DFT results

formula & system & functional & shortest non-bonded adsorbate C to surface S distance [Å] \\
\hline
trifluoroacetylacetone (enol) adsorbed on a free monolayer of MoS2 & coverage 0.72 per nm², intact & r²SCAN+rVV10 & 3.36 \\